{"compound": "(0001) GaN capped with HfO2", "system": "Hf atom (bonded to 5 O at 2.01 to 2.28 Å and 1 N at 2.25 Å; 1.1 Å into the amorphous HfO2 from the interface at the N face (000-1) of GaN) in a stack", "method": "HSE06 ΔSCF", "remark": "atoms' shifts narrowly missed their lab check; one small model of the interface; the frozen core made Hf's shifts 21% too large in test molecules", "hafnium 4f binding energy minus its average over the interior of the amorphous HfO2 layer [eV]": -0.20}
{"compound": "HfO2 on In-terminated InAs(001)", "system": "Hf atom (bonded to 7 O at 1.98 to 2.21 Å; 5.9 Å into the amorphous HfO2 from the interface) in a stack", "method": "r2SCAN ΔSCF on HSE06 geometries", "remark": "atoms' shifts narrowly missed their lab check; one small model of the interface; the frozen core made Hf's shifts 21% too large in test molecules", "hafnium 4f binding energy minus its average over the interior of the amorphous HfO2 layer [eV]": 0.02}
{"compound": "amorphous HfO2 on an amorphous In2O3 substrate", "system": "Hf atom (bonded to 5 O at 1.97 to 2.46 Å and 1 N at 2.05 Å; bonded to the added N; 0.9 Å into the amorphous HfO2 from the interface) at an O vacancy with added NH (charge +4; 1.3 Å into the amorphous In2O3 from the interface) in a stack", "method": "HSE06 ΔSCF", "remark": "atoms' shifts narrowly missed their lab check; one small model of the interface; includes a wider rearrangement of the stack; atoms move off their sites; the passivant doesn't stay bonded at the defect; the frozen core made Hf's shifts 21% too large in test molecules", "defect-induced shift in the Hf 4f binding energy of the same atom [eV]": 0.47}
{"compound": "monoclinic hafnia", "system": "complex of an interstitial hydrogen atom and a hafnium-site vacancy (H(i)–V(Hf)), charge -1, atom: Hf with 6 O at 2.03 to 2.21 Å, 3.5 Å from the defect", "method": "PBEsol ΔSCF on r2SCAN geometries", "remark": "such values missed their lab check, which had only other elements; the frozen core may make Hf's shifts 10 to 20% too large", "Hf 4f core-level binding energy shift from the defect-free crystal [eV]": -0.12}
{"compound": "amorphous HfO2 on amorphous InGaZn4O7", "system": "Hf atom (bonded to 6 O at 2.00 to 2.17 Å; 5.7 Å into the amorphous HfO2 from the interface) in a stack", "method": "HSE06 ΔSCF", "remark": "atoms' shifts narrowly missed their lab check; one small model of the interface; the frozen core made Hf's shifts 21% too large in test molecules", "hafnium 4f binding energy minus its average over the interior of the amorphous HfO2 layer [eV]": 0.01}
{"compound": "tetragonal HfSiO4 (hafnium silicate)", "space_group": "No. 141", "system": "aluminum-for-silicon substitution (Al(Si)), charge -1, atom: Hf with 8 O at 2.13 to 2.29 Å, 3.0 Å from the defect", "method": "HSE06 ΔSCF on r2SCAN geometries", "remark": "such values missed their lab check, which had only other elements; the frozen core may make Hf's shifts 10 to 20% too large", "Hf 4f core-level binding energy shift from the defect-free crystal [eV]": -0.53}
{"compound": "Si(001)/SiO2/HfO2 structure with aluminum incorporated in the gate dielectric", "system": "Hf atom (bonded to 7 O at 2.09 to 2.34 Å; 4.9 Å into the amorphous HfO2 from the SiO2/HfO2 interface nearest the channel's upper face) in a stack", "method": "r2SCAN ΔSCF on HSE06 geometries", "remark": "atoms' shifts narrowly missed their lab check; one small model of the interface; a final state kept from drawing electrons into an empty level; the frozen core made Hf's shifts 21% too large in test molecules", "hafnium 4f binding energy minus its average over the interior of the amorphous HfO2 layer [eV]": 0.07}
{"compound": "monoclinic HfZrO4 (HZO)", "space_group": "No. 7", "system": "complex of an oxygen-site vacancy and a magnesium-for-hafnium substitution (V(O)–Mg(Hf)), polar orthorhombic phase, Hf and Zr in alternate (001) planes, charge 0, on the O site with 2 Hf at 2.04 to 2.13 Å and 1 Zr at 2.17 Å, atom: Hf with 6 O at 2.00 to 2.23 Å, 2.4 Å from the defect", "method": "HSE06 ΔSCF on r2SCAN geometries", "remark": "such values missed their lab check, which had only other elements; the frozen core may make Hf's shifts 10 to 20% too large", "Hf 4f core-level binding energy shift from the defect-free crystal [eV]": 0.03}
{"compound": "TiN(001)/m-HfO2(010)/TiN(001) stack", "system": "Hf atom (bonded to 6 O at 1.96 to 2.25 Å and 1 N at 2.88 Å; 2.8 Å from the defect's centre; 2.8 Å into the monoclinic HfO2(010) from the electrode's outer plane) at an O vacancy (2.0 Å into the monoclinic HfO2(010) from the electrode's outer plane) in a stack", "method": "LAK ΔSCF on r2SCAN geometries", "remark": "atoms' shifts narrowly missed their lab check; one small model of the interface; the stack has a lower, rebuilt form; without the defect, a final state screened by an electron from the metal, up to 1 eV under the poorly screened one; the frozen core made Hf's shifts 21% too large in test molecules", "defect-induced shift in the Hf 4f binding energy of the same atom [eV]": -0.51}
{"compound": "orthorhombic HfO2(100) on amorphous Al2O3", "system": "Hf atom (bonded to 7 O at 2.04 to 2.26 Å; 6.4 Å into the orthorhombic HfO2 from the interface) in a stack", "method": "HSE06 ΔSCF", "remark": "atoms' shifts narrowly missed their lab check; one small model of the interface; the frozen core made Hf's shifts 21% too large in test molecules", "Hf 4f core-level shift relative to the mean binding energy inside orthorhombic HfO2 [eV]": -0.10}
{"compound": "Hf0.5Zr0.5O2/SiO2 on Si(001)", "system": "Hf atom (bonded to 6 O at 1.95 to 2.48 Å; 0.8 Å into the amorphous SiO2 from the SiO2/Hf0.5Zr0.5O2 interface nearest the channel's lower face) in a stack", "method": "PBEsol ΔSCF on HSE06 geometries", "remark": "atoms' shifts narrowly missed their lab check; one small model of the interface; a final state kept from drawing electrons into an empty level; the frozen core made Hf's shifts 21% too large in test molecules; includes this model's interface dipole", "hafnium 4f binding energy minus its average over the interior of the amorphous Hf0.5Zr0.5O2 layer [eV]": 0.56, "initial-state component of the hafnium 4f chemical shift from the mean peak position inside the amorphous Hf0.5Zr0.5O2 [eV]": 0.30, "Hf 4f binding-energy shift due to final-state effects (reference: average line inside the amorphous Hf0.5Zr0.5O2 film) [eV]": 0.26}
{"compound": "monoclinic InGaZnO4 (IGZO)", "space_group": "No. 10", "system": "complex of a hafnium-for-indium substitution and an aluminum-for-gallium substitution (Hf(In)–Al(Ga)), Ga and Zn ordered in rows, charge +1, on the In site with 6 O at 2.17 to 2.23 Å, atom: Hf with 7 O at 2.07 to 2.34 Å, part of the defect", "method": "HSE06 ΔSCF on r2SCAN geometries", "remark": "such values missed their lab check, which had only other elements; the frozen core may make Hf's shifts 10 to 20% too large", "Hf 4f core-level shift with respect to Hf_Ga in the +1 charge state [eV]": 0.37}
{"compound": "amorphous HfO2 on an amorphous In3GaZn2O8 substrate", "system": "Hf atom (bonded to 6 O at 1.99 to 2.25 Å; 2.4 Å from the defect's centre; 0.5 Å into the amorphous HfO2 from the interface) at an O vacancy (charge 0; 1.6 Å into the amorphous In3GaZn2O8 from the interface) in a stack", "method": "r2SCAN ΔSCF on HSE06 geometries", "remark": "atoms' shifts narrowly missed their lab check; one small model of the interface; the frozen core made Hf's shifts 21% too large in test molecules", "defect-induced shift in the Hf 4f binding energy of the same atom [eV]": -0.24}
{"compound": "o-phase Hf0.5Zr0.5O2(100) on an amorphous SiO2 layer", "system": "Hf atom (bonded to 6 O at 1.99 to 2.30 Å and 1 Hf at 3.52 Å; 2.1 Å from the defect's centre; 4.0 Å into the orthorhombic Hf0.5Zr0.5O2 from the interface) at an O vacancy (charge -2; 5.7 Å into the orthorhombic Hf0.5Zr0.5O2 from the interface) in a stack", "method": "PBEsol ΔSCF on HSE06 geometries", "remark": "atoms' shifts narrowly missed their lab check; one small model of the interface; the alloy is an ordered stand-in; the frozen core made Hf's shifts 21% too large in test molecules", "core-level Hf 4f binding-energy shift (relative to the mean line inside the orthorhombic Hf0.5Zr0.5O2 without the defect) [eV]": -1.29, "initial-state part of the Hf 4f shift (relative to the mean line inside the orthorhombic Hf0.5Zr0.5O2 without the defect) [eV]": -0.76, "final-state contribution to the Hf 4f core-level shift relative to the average line inside defect-free orthorhombic Hf0.5Zr0.5O2 [eV]": -0.53}
{"compound": "amorphous HfO2 film between (0001)-oriented ruthenium electrodes", "system": "Hf atom (bonded to 5 O at 2.02 to 2.11 Å and 1 Ru at 2.82 Å; 2.7 Å into the amorphous HfO2 from the electrode's outer plane) in a stack", "method": "r2SCAN ΔSCF", "remark": "atoms' shifts narrowly missed their lab check; one small model of the interface; the stack has a lower, rebuilt form; the shift's zero is unsure by a few tenths of an eV; the frozen core made Hf's shifts 21% too large in test molecules", "Hf 4f core-level shift with respect to the mean binding energy in a-HfO2 3–5.5 Å from the metal [eV]": -0.61}
{"compound": "amorphous HfO2 film between (111)-oriented platinum electrodes", "system": "Hf atom (bonded to 5 O at 2.02 to 2.19 Å and 2 Pt at 2.63 to 3.39 Å; 2.3 Å into the amorphous HfO2 from the electrode's outer plane) in a stack", "method": "LAK ΔSCF on r2SCAN geometries", "remark": "atoms' shifts narrowly missed their lab check; one small model of the interface; the stack has a lower, rebuilt form; the shift's zero is unsure by a few tenths of an eV; the frozen core made Hf's shifts 21% too large in test molecules", "Hf 4f core-level shift with respect to the mean binding energy in a-HfO2 3–5.5 Å from the metal [eV]": -0.58}